First-principles data

crystal & space group & functional & bulk modulus B$_{0}$ [GPa] \\
\hline
ordered AlNb$_{2}$Mo$_{0.5}$W$_{2.5}$ & No. 8 & DFT (PBEsol) & 228 \\
RbAgSe & P63/mmc & PET-OMat-S+D3(BJ) (machine-learned potential) & 31 \\
MnAg$_{3}$S$_{4}$ & No. 121 & DFT (r2SCAN) & 62 \\
Zn3Se2Te & Pmm2 & PET-OMat-S (machine-learned potential) & 50 \\